Calculated properties

We ran r2SCAN+rVV10 on a face-centered cubic Ag(100)/tetragonal CaHI(001) junction and found that its d_min (film–substrate) is 3.12 angstrom and its dipole potential step across the interface is 0.780 eV. We ran r2SCAN+rVV10 on a trigonal AgScSe2(10-10)/cubic Ge(100) junction and found that its d_min (film–substrate) is 2.45 angstrom and its dipole potential step across the interface is 0.820 eV. We ran r2SCAN+rVV10 on a rutile RuO2(100)/rhombohedral MoS2(0001) junction and found that its d_min (film–substrate) is 2.85 angstrom and its dipole potential step across the interface is 0.297 eV. When a face-centered cubic Ag(111)/cubic Na2S(111) junction is calculated with r2SCAN+rVV10, the d_min (film–substrate) is 2.75 angstrom and the dipole potential step across the interface is 1.77 eV. When an α-Al(111)/rhombohedral Ti2O3(0001) junction, coincidence cell 3 is calculated with r2SCAN+rVV10, the d_min (film–substrate) is 2.86 angstrom. We ran r2SCAN+rVV10 on P6/mmm SrAg5(10-10) on Fdd2 Sr3P4(100), fit 3 and found that its d_min (film–substrate) is 2.43 angstrom. When Fm-3m VH2(111) on I-42m Cu2HgSiTe4(001) is calculated with r2SCAN+rVV10, the d_min (film–substrate) is 1.65 angstrom and the dipole potential step across the interface is 0.218 eV. When a tetragonal Hf2Si(101)/hexagonal WSe2(0001) junction is calculated with r2SCAN+rVV10, the d_min (film–substrate) is 2.66 angstrom and the dipole potential step across the interface is -0.683 eV.